Crystal & Symmetry & Case & observed & Method & Remark & Theoretical band-gap energy [eV] \\
\hline
Y$_{2}$PtSi & - & (001)-oriented film, thickness ≈ 7 Å, indices referred to the ordered cell, Sc substituted for the outermost Y & - & r²SCAN & - & 0.00 \\
orthorhombic Cu$_{5}$Sn(100) surface & Cmmm, no. 65 & film thickness 7.6 Å & bulk Cu5Sn (phase not stated): band gap = 0 eV (metallic, no gap) & WC & - & 0.00 \\
monoclinic Rb$_{2}$Te$_{5}$ & C2/m, no. 12 & - & - & vdW-DF2 & - & 0.43 \\
PbCd2ZnSe4 & Cm & (010) surface, 6.4 Å film & - & N12 & - & 1.61 \\
trigonal AlSiO$_{3}$(10$\bar{1}$0) surface & P$\bar{3}$1m, no. 162 & film thickness 16.4 Å & - & vdW-DF3-opt2 & - & 3.62 \\
HfZrNb2Se6Te2 & Pm & - & - & HSE & - & 0.00 \\
monoclinic ordered PbSnMg$_{0.5}$Cd$_{0.5}$Se$_{3}$ & C2, no. 5 & - & - & HSE & - & 0.67 \\
rhombohedral BaPdZn$_{2}$ & R3m, no. 160 & - & - & HSE & - & 0.00 \\
Sn3AsTe2 & C2/m & (001) surface, 6.6 Å film & - & HISS+SOC & - & 0.00 \\
hexagonal RuO$_{3}$(11$\bar{2}$0) surface & P6$_{3}$22, no. 182 & film thickness 11.8 Å & - & r²SCAN & - & 0.00 \\
tetragonal CdS(001) surface & P4$_{2}$/mnm, no. 136 & film thickness 10.4 Å & bulk CdS (phase not stated): band gap = 2.4 eV (bulk macrocrystals) & HSE & - & 2.51 \\
HfPdGa2 & Pnma & (100) surface, 6.5 Å film & - & HSE12s+SOC & - & 0.00 \\
monoclinic AsSe$_{2}$ & C2/m, no. 12 & freestanding sheet, 3 layers thick & - & r²SCAN+D3(BJ) & - & 0.81 \\
orthorhombic Fe$_{2}$Ni & Pnma, no. 62 & - & - & PBEsol+DMFT & - & 0.00 \\
orthorhombic TiIn$_{2}$(100) surface & Cmmm, no. 65 & film thickness 4.2 Å & - & GGA-PBEsol & - & 0.00 \\
triclinic Sc$_{4}$Al$_{2}$As$_{5}$Se & P1, no. 1 & - & - & HISS & - & 0.00 \\
hexagonal Mg$_{3}$Ir$_{2}$PtIn$_{3}$(10$\bar{1}$0) surface & P$\bar{6}$2m, no. 189 & film thickness 19.7 Å & - & HSE & - & 0.00 \\
monoclinic CuWO$_{4}$(001) surface & P2$_{1}$/c, no. 14 & film thickness 10.5 Å & bulk CuWO4 (P-1): band gap = 2.3 eV & GGA-PBEsol & not the ground state; doubtful: two programs disagree under PBEsol & 0.30 \\
monoclinic ordered In$_{0.4}$Al$_{0.6}$N(100) surface & C2, no. 5 & film thickness 10.9 Å & - & GGA-PBEsol & - & 0.55 \\
tetragonal TiNi$_{2}$Ga(110) surface & P4/mmm, no. 123 & film thickness 6.4 Å & - & HSE & - & 0.00 \\
hexagonal B$_{6}$P$_{5}$N & P$\bar{6}$2m, no. 189 & - & - & vdW-DF & - & 0.48 \\
orthorhombic ordered Ba$_{1.5}$Sr$_{0.5}$NiO$_{4}$ & Amm2, no. 38 & - & - & HSE & - & 0.00 \\
tetragonal ZrRh$_{5}$In$_{4}$ & P4/mmm, no. 123 & - & - & HSE & - & 0.00 \\
rhombohedral CaMgSbI & R$\bar{3}$m, no. 166 & freestanding sheet, 1-layer & - & HSE06+D3 & - & 2.10 \\
Cu3Au-type NbIr$_{3}$(311) surface & - & film thickness 4.7 Å & - & GGA-PBEsol & - & 0.00 \\
orthorhombic LuInO$_{3}$(001) surface & Pnma, no. 62 & film thickness 10.8 Å & - & HISS+SOC & - & 3.90 \\
tetragonal LaCr$_{2}$Ge$_{2}$C & P4/mmm, no. 123 & - & - & HSE & - & 0.00 \\
monoclinic RhTeBr & C2/m, no. 12 & freestanding sheet, 1-layer & - & HISS+SOC & - & 2.46 \\
TiPd2 & I4/mmm & (001) surface, 12.9 Å film & - & r²SCAN+SOC & - & 0.00 \\
Ti4IrAu & P4/mmm & (110) surface, 8.6 Å film & - & r²SCAN & - & 0.00 \\
AuCu$_{2}$Zn & - & (110)-oriented film, thickness ≈ 9 Å, indexed as {101} in the underlying tetragonal cell, Ag substituted for the outermost Au & - & HSEsol & - & 0.00 \\
monoclinic V$_{2}$NiSi$_{2}$(001) surface & C2/m, no. 12 & film thickness 22.8 Å & - & HSE03 & - & 0.00 \\